At the transition-state theory on ωB97M-V//r2SCAN+rVV10 (no better than guessing on published processes) level, the initial uptake of HfI4 with no inhibitor on Si(100)-(2×1), with one H on each dimer atom versus amorphous SiO2 with 4.1 OH per nm² (precursor at 10 Pa) (remark: r2SCAN+rVV10 missed its lab check on sticking probabilities; first steps on ideal surfaces, not a film's selectivity; one patch of a glass that a learned potential made; the limits are for a further step that takes 1 s or no time; the reference surface relaxed to a lower form; the slab has a lower form; this approach missed its lab check on selectivity) shows a lower limit of log10 of the uptake rate on H-terminated Si over that on SiO2 (150 °C) of -19.3, a lower limit of log10 of the uptake rate on H-terminated Si over that on SiO2 (250 °C) of -16.7, a lower limit of log10 of the uptake rate on H-terminated Si over that on SiO2 (350 °C) of -14.8, a upper limit of log10 of the uptake rate on H-terminated Si over that on SiO2 (150 °C) of -11.4, a upper limit of log10 of the uptake rate on H-terminated Si over that on SiO2 (250 °C) of -10.3 and a upper limit of log10 of the uptake rate on H-terminated Si over that on SiO2 (350 °C) of -9.5.